Simulation summary

## monoclinic HfRuIBr₅ (Cm, No. 8)
r²SCAN+D3(BJ) results
remark: doubtful: the cell and its end members may not have kept one structure
energy of mixing from HfRuI6 and HfRuBr6 in the P-31m structure: 1.929 meV/atom